First-principles data

formula  system  theory  remark  reaction energy to the adsorbed products, relative to the separated reactants [eV]
W (110), bare  reaction HfCpCl3 → Hf(C5H5)Cl2* + Cl* (HfCpCl3 = trichloro(cyclopentadienyl)hafnium) at a full inhibitor layer of butanethiol (bound by BuSH → C4H9S* + ½ H2; 6.1 per nm²), less one molecule per cell,, 1.48 nm² cell  optB88-vdW//r2SCAN+rVV10  not checked against measurements; the inhibitors move aside, over an unknown barrier; the reference layer relaxed to a lower form  1.34
β-Si3N4(0001) with 6.0 OH and 6.0 NH per nm²  reaction N-H* + Ru(C6H6)(chd) → N-Ru(C6H6)(chd·H)* (Ru(C6H6)(chd) = (benzene)(1,3-cyclohexadiene)ruthenium), 1.50 nm² cell  rev-vdW-DF2//r2SCAN+rVV10  not checked against measurements; other bonds change too; the path runs on past a lower product; the slab has a lower form  2.69
non-crystalline InGaZnO4 with 6.9 surface OH groups per square nanometer  reaction HfCp(NMe2)3 → Hf(C5H5)(NMe2)2* + NMe2* (with further changes of bonds; HfCp(NMe2)3 = (cyclopentadienyl)tris(dimethylamido)hafnium), 1.16 nm² cell  ωB97M-V//r2SCAN+rVV10  not checked against measurements; one patch of a glass that a learned potential made; other bonds change too; the slab has a lower form  -1.36
amorphous WO3 surface bearing 4.1 OH groups per square nanometer, a model of the native oxide on W metal  reaction Mo(cht)(CO)3 → C10H7MoO3* + H* (by C-H scission; Mo(cht)(CO)3 = tricarbonyl(cycloheptatriene)molybdenum), 1.46 nm² cell  optB88-vdW//r2SCAN+rVV10  not checked against measurements; one patch of a glass that a learned potential made  0.18